Calculated properties

* BaIrPdGa2 in P4/nmm: r²SCAN ε_2 at 0.5 eV excluding the intraband (Drude) term 56, ε_2 at 0.75 eV excluding the intraband (Drude) term 38, ε_2 at 1 eV excluding the intraband (Drude) term 30, ε_2 at 1.25 eV excluding the intraband (Drude) term 26, ε_2 at 1.5 eV excluding the intraband (Drude) term 25, ε_2 at 2 eV excluding the intraband (Drude) term 17